First-principles data

formula & symmetry & case & theory & remark & ΔE$_{sub}$ [eV] \\
\hline
silicon dioxide & No. 12 & Al on the Si site (Al$_\text{Si}$) (site 2 of 3), 1 in 12 & HSE06 & doubtful: it includes the strain energy of another functional's geometry & 3.4 \\
SnTa$_3$ & No. 223 & Ge on the Sn site (Ge$_\text{Sn}$), 1 in 8 & MACE-MPA-0 (machine-learned potential) & - & -0.4 \\
FeIrCaGe$_2$ & No. 119 & Sc on the Ca site (Sc$_\text{Ca}$), 1 in 5 & PET-OMat-S (machine-learned potential) & - & 0.2 \\
Zr$_3$ScO & No. 166 & Hf on the Zr site (Hf$_\text{Zr}$), 1 in 21 & HSE06 & doubtful: it includes the strain energy of another functional's geometry & 0.2 \\
Zn$_2$Hg$_2$STe$_3$ & No. 8 & Cd on the Zn site (Cd$_\text{Zn}$) (next to 4 Te), 1 in 8 & r2SCAN+D3(BJ) & doubtful: it includes the strain energy of another functional's geometry & 0.2 \\
germanium(II) sulfide & No. 160 & P on the S site (P$_\text{S}$), 1 in 16 & r2SCAN & doubtful: it includes the strain energy of another functional's geometry & 0.8 \\
Cu$_2$Pd$_5$Sb & No. 69 & Bi on the Sb site (Bi$_\text{Sb}$), 1 in 4 & PBEsol & - & 0.9 \\
PdSc$_3$O & No. 63 & S on the O site (S$_\text{O}$), 1 in 6 & GAM & doubtful: it includes the strain energy of another functional's geometry & 2.9 \\